We ran r²SCAN+rVV10 on rescaled r²SCAN geometries on O trapped at a vacancy of Ta in TaSi2 (P6222) (remark: not checked against measurements) and found that its log10 of the vacancy concentration per host atom required to trap 50% of the O at 100 °C is -25.1, its log10 of the vacancy concentration per host atom required to trap 50% of the O at 400 °C is -14.2 and its log10 of the vacancy concentration per host atom required to trap 50% of the O at 800 °C is -9.1.
When O at a vacancy trap on the P sublattice of molybdenum phosphide (P6̄m2, no. 187) is calculated with PBEsol on rescaled r²SCAN geometries (remark: not checked against measurements), the log10 of the vacancy concentration per host atom required to trap 50% of the O at 100 °C is -37.3, the log10 of the vacancy concentration per host atom required to trap 50% of the O at 400 °C is -21.0 and the log10 of the vacancy concentration per host atom required to trap 50% of the O at 800 °C is -13.5.
When O at a vacancy trap on the N sublattice of tungsten mononitride (Pm3̄m, no. 221) is calculated with PBEsol on rescaled r²SCAN geometries (remark: not checked against measurements; the lowest interstitial has a host atom off its site, which may take a high barrier to reach; in the undisturbed crystal it would dissolve less, bind to vacancies much more strongly and perhaps move faster), the log10 of the vacancy concentration per host atom required to trap 50% of the O at 100 °C is -44.4, the log10 of the vacancy concentration per host atom required to trap 50% of the O at 400 °C is -24.5 and the log10 of the vacancy concentration per host atom required to trap 50% of the O at 800 °C is -15.3.
We ran r²SCAN+rVV10 on rescaled r²SCAN geometries on O at a vacancy trap on the N sublattice of Nb₄N₃ (I4/mmm, no. 139) (lowest-energy N site) (remark: not checked against measurements; the lowest interstitial has a host atom off its site, which may take a high barrier to reach; in the undisturbed crystal it would dissolve less, bind to vacancies more strongly and perhaps move faster) and found that its log10 of the vacancy concentration per host atom required to trap 50% of the O at 100 °C is -15.4, its log10 of the vacancy concentration per host atom required to trap 50% of the O at 400 °C is -8.5 and its log10 of the vacancy concentration per host atom required to trap 50% of the O at 800 °C is -5.3.